[LAK on r2SCAN geometries] amorphous Ga-Zn-O with Ga:Zn = 1:5, O atom (bonded to 2 Ga and 1 Zn; 3.19 Å from the defect) at an O vacancy (charge +2; the missing O was bonded to 2 Ga and 1 Zn; nearest metals Ga at 2.1 Å, Zn at 2.6 Å, Zn at 3.0 Å, Ga at 3.3 Å and Zn at 3.4 Å) (remark: such values missed their lab check; a learned potential made the glass): C_Q (e²qQ/h) of ¹⁷O = -4.37 MHz
[PBEsol on r2SCAN geometries] α-Al2O3(0001) (initially bare) modified by replacing O with 2 F, 10.2 nm⁻², recoil ejection of AlF from the surface, outward normal kick, whole AlF moiety with shared ligands, anchored by 1 Al-O, 3 Al-F and 1 F-Al bonds, Al 2.74 Å below the highest atom, 1.37 nm² cell, 0 K (remark: not checked against measurements): unrelaxed removal energy of neutral AlF (all atoms fixed) = 13.47 eV
[PBE0-D3(BJ) on r2SCAN+rVV10 geometries] amorphous phase of La2O3, reaction La-O + H2O → La-OH + H-O of one molecule with one La-O bond, attack at the La of one LaO7 unit, on a typical 2.34 Å bond whose leaving O is shared by 4 La at 96°, 102° and 102° to it (remark: barely checked against measurements; a learned potential made the glass; other bonds change too; probably about 0.2 eV too low, to judge by coupled cluster on molecules; the search is unsure in glasses with a metal; next to no barrier is left with zero-point energy; the attacked bond doesn't fully break): ΔE‡ relative to the molecule's lowest minimum beside the bond = -0.02 eV
[r²SCAN] AlN (01-12) (space group P63mc), structure: wurtzite, slab: 18.3 Å, cut: stepped, surface cell: 6.21 × 7.96 Å, cell angle: 67°, site: N on one of the two faces, depth below the outermost atom: 1.39 Å (remark: may depend on the slab's thickness): QTAIM atomic charge = -2.40 e, nearest N–Al separation = 1.902 Å
[HSE] an O vacancy near the interface of monoclinic HfO2(001) on amorphous SiO2, 1.5 Å into the monoclinic HfO2 from interface 1 (remark: one site in one model; a metastable level; the defect moves or rebonds away from this site; its rebonding leaves an atom further out short of a bond; this method missed its lab check): trap level Et(+1/0) above EV of monoclinic HfO2 = 3.76 eV, trap level Et(0/-1) above EV of monoclinic HfO2 = 5.67 eV
[HSE] zinc-blende Si0.5Ge0.5, vanadium substituting for silicon, an ordered alloy, charge -1, spin 1, about Td symmetry, nucleus: V with 4 Ge at 2.47 Å, part of the defect and with the most spin (remark: transition-metal guests' couplings missed their lab check; the orbital term is left out, and may be large): smallest-magnitude principal value of the ⁵¹V hyperfine tensor = -40.3 MHz, middle ⁵¹V HFC tensor eigenvalue (sorted by absolute value) = -40.3 MHz, strongest principal component of the vanadium-51 hyperfine coupling = -40.3 MHz, core-polarization contribution to the isotropic ⁵¹V hyperfine coupling constant = -279 MHz
[rev-vdW-DF2//r2SCAN+rVV10] W(CO)6 adsorbed on bare GaN(10-10), coverage 1.01 per nm², reacted: split into WC6O5 (on Ga and N) and O (on Ga), 1 C-O bond opened (remark: not checked against measurements; other products may be lower): reactive chemisorption energy, gas-phase reference (negative = exothermic) = -3.56 eV
[HSE06 + transition-state theory with r2SCAN prefactors] interstitial H in amorphous In-Si oxide (In:Si = 5:1), 155-atom sample no. 5 (remark: a learned potential made the glass; the activation energy is too high, to judge by measurements on In-Ga-Zn oxides): log10 D (cm²/s) at 100 °C, q = +1 = -17.0, log10 D (cm²/s) at 200 °C, q = +1 = -13.7, log10 D (cm²/s) at 300 °C, q = +1 = -11.6, log10 D (cm²/s) at 400 °C, q = +1 = -10.0
[r2SCAN molecular dynamics] clean (111)-oriented aluminum surface, one impact of a neutral 25 eV Ar atom, normal incidence, aimed 0.1 Å from the topmost Al atom, impact parameters 0.10 Å to top-layer Al and 1.54 Å to Al lying 2.5 Å below the top, slab temperature 0 K, depth measured from the topmost host atom (negative above it) (remark: one trajectory, not a mean): ΔE_pot(t = 1.2 fs) = -0.03 eV, ΔE_pot(t = 7.1 fs) = 0.06 eV, ΔE_pot(t = 13 fs) = 0.56 eV, ΔE_pot(t = 19.1 fs) = 2.68 eV, ΔE_pot(t = 26 fs) = 11.48 eV, ΔE_pot(t = 27.5 fs) = 10.85 eV
[optB86b-vdW on r2SCAN geometries] B2Ta (space group P6/mmm), vacancy-mediated migration of rhodium, occupying the Ta lattice site, associated with a missing Ta atom (remark: not checked against measurements): binding energy of the solute–vacancy pair (positive values mean binding) = -0.02 eV
[DD-PBE0 on HSE06 geometries] HfZrO4 (space group Pc), W on Hf's site next to a vacancy of Zr, polar orthorhombic phase, Hf and Zr in alternate (001) planes, charge -3, spin 1/2, about C1 symmetry, nucleus: W with 7 O at 1.77 to 2.50 Å, part of the defect and with the most spin (remark: transition-metal guests' couplings missed their lab check; the orbital term is left out, and may be large; the isotropic part lacks core polarization): dipolar hyperfine constant T(¹⁸³W) (A∥ = A_iso + 2T) = -33.3 MHz
[PBEsol on HSE06 geometries] HfO2 (space group Pca21), H_i–La_Hf complex, charge -1, spin 1/2, about C1 symmetry, nucleus: H with 1 O at 1.61 Å, 2 Hf at 2.21 to 2.48 Å and 1 La at 2.34 Å, part of the defect and with the most spin (remark: this charge is never the stable one; the electron may be partly the host's own): isotropic component of the ¹H hyperfine tensor = 761 MHz, axial component b of the ¹H hyperfine tensor (with A∥ = a + 2b) = 5.04 MHz, Voronoi atomic spin population ρ = 0.456 electrons
[HSE06 on r2SCAN geometries] amorphous Ga-Zn-O with Ga:Zn = 1:1, O atom (neighbours Ga at 1.84 Å (which has 4 O), Ga at 1.86 Å (5 O), Zn at 1.95 Å (3 O); 3.84 Å from the defect) at an O vacancy holding one H (charge 0; as H on metal; the missing O was bonded to 1 Ga and 2 Zn; nearest metals Ga at 1.7 Å, Zn at 2.0 Å, Zn at 2.1 Å, Ga at 2.9 Å and Zn at 3.3 Å) (remark: not checked against measurements; a learned potential made the glass; it may ionize in a larger cell; this form is never the stable one in HSE06): ¹⁷O a_iso = -42.6 MHz, smallest-magnitude principal value of the ¹⁷O hyperfine tensor = -36.1 MHz, ¹⁷O hyperfine coupling Ayy (intermediate-magnitude principal value) = -36.5 MHz, oxygen-17 principal hyperfine parameter A of largest magnitude = -55.2 MHz
[HSE06-D3(BJ)//r2SCAN+rVV10 with a ωB97M-V cluster correction] otherwise hydrogen-terminated diamond (110), reaction CH3* → CH2* + H* (decomposition of an adsorbed fragment; the group's H moves to a surface C atom that is bonded to its site) at two bonded surface atoms (C-CH3 and bare C), 1.07 nm² supercell (remark: r2SCAN+rVV10 missed its lab check on barriers): activation energy Ea = 1.77 eV, reverse activation energy = 1.84 eV
[r2SCAN+rVV10] isolated slab with 6 metal-atom layers built from bulk P21/c Hf0.5Zr0.5O2 in the (001) orientation, alternate Hf and Zr planes, 2×1 cell, no passivation, 2 Dy for Hf and 1 V_O per 53 Å² of cell area, dopants in the innermost layers (remark: not checked against measurements; its sign can depend on which middle layer the dopants took): doping-induced shift in the vacuum-level offset (high-E_vac side minus low-E_vac side, as assigned before doping) = -0.63 eV
[harmonic transition-state theory on rev-vdW-DF2] the reaction SiHCl3* → SiHCl2* + Cl* on Si-terminated tetragonal MoSi2(112) precovered with 12.1 O per nm², 1.24 nm² cell (remark: this method missed its lab check on clean surfaces' barriers; the layer has a lower arrangement that the search missed; the surface itself rearranges; may include a further rebuilding of the surface; the barrier may be too low, as DFT didn't follow the whole path): log10 of the reactive sticking coefficient at 300 °C, neglecting site blocking by the layer = -10.6
[r²SCAN] amorphous In-Ga-O with In:Ga = 1:5, Ga atom (bonded to 4 O; 3.30 Å from the defect) at an O vacancy (charge 0; the missing O was bonded to 4 Ga; nearest metals Ga at 1.5 Å, Ga at 2.0 Å, Ga at 2.3 Å, Ga at 2.4 Å and Ga at 3.3 Å) (remark: not checked against measurements; a learned potential made the glass; with the core hole its sign may differ): initial-state Ga 1s core-level binding energy shift relative to the Ga average in the defect-free film = 0.27 eV, initial-state Ga 1s core-level binding energy shift relative to the same atom in the defect-free structure = -0.16 eV
[RPBE//r2SCAN+rVV10] clean β-Mo2N(001), etch step *NH + HF(g) → F (on 1 Mo) + *NH-H (HF splitting its H-F bond; once the site has reacted with 1 HF), 1.44 nm² surface cell (remark: not checked against measurements; a higher saddle may lie on the way; its electronic state is in doubt; r2SCAN+rVV10's magnetism here may be an artefact; the saddle covers only a later part of the step; the surface is metastable, as it has a lower form): activation barrier relative to the adsorbed state = 0.65 eV, ETS relative to the separated reactants = 0.30 eV
[r2SCAN+rVV10] hydrogen-terminated silicon (111) with one hydrogen atom on every surface atom, gain peak (mostly the Si-H stretch of SiH bonded to three Si; the lower in wavenumber of 2 such) in the infrared difference spectrum (after less before, reacting groups only, field normal to the surface, 20 cm-1 line width) of the step Si-H* + SiMe3(NMe2) → Si-SiMe3* + HNMe2, cell area 1.2 nm² (remark: not checked against measurements; the product may have lower forms): integrated absorption intensity A gained per cell, as for one IR line of equal height = 8.7 km/mol
[GGA-PBEsol] Co (space group Fm-3m), freestanding 2.94 nm (100) film, 17-layer slab at 300 K, current in the [011] direction, from site projections within atomic spheres (remark: a lower magnetic state may have been missed): ballistic conductance projected onto layer 1 from the top, normalized to the total = 6.3 %, ballistic conductance projected onto layer 2 from the top, normalized to the total = 5.5 %, ballistic conductance projected onto layer 3 from the top, normalized to the total = 5.8 %, ballistic conductance projected onto layer 4 from the top, normalized to the total = 5.6 %, ballistic conductance projected onto layer 5 from the top, normalized to the total = 5.9 %, ballistic conductance projected onto layer 6 from the top, normalized to the total = 5.8 %
[r2SCAN+rVV10] (110) facet of MgF2, ligand transfer F* + AlCl(CH3)2 → CH3* + AlFCl(CH3), which hands CH3 to a top Mg atom (originally bonded to 5 F; already with 1 CH3 in place of as many F), 1.58 nm² surface cell (remark: the ligand ends on another atom): r(C-Mg) in the product, atoms meant to bond = 3.57 Å
[HSE] α-O2Te, point defect Y_Te: minimum Y–O interatomic distance in charge state +1 = 2.20 Å, off-center displacement of Y (charge state +1) = 0.63 Å
[PBE0-D3(BJ)/SMD//B3LYP-D4] the aqueous oxidation of the In-As bond of InCl2(H2O)-AsH2 (a cluster model of InAs) by Br2, 3 further explicit waters, etchant at 1 mol/L, an alternative to the lowest path found, multistep oxidation (remark: this method missed its lab check; rough, as a constrained structure stands in for a saddle; the metal has fewer neighbors than in many solids, so may react far more easily than its film; the metal may hold too few waters; ωB97M-V's barriers on metals are below measured ones): activation free energy at 25 °C (largest rise from the reactants or any earlier minimum) = 10.1 kJ mol⁻¹
[rev-vdW-DF2] c-[C(CH2CH3)CH2CH2CHCH] adsorbed on NiAl(100) with Al termination: net Bader charge of the adsorbate = -2.09 e, ΔΦ_ads at an area of 1.0 nm² per adsorbate = -0.23 eV, highest harmonic vibrational frequency of the adsorbate = 3001 cm^-1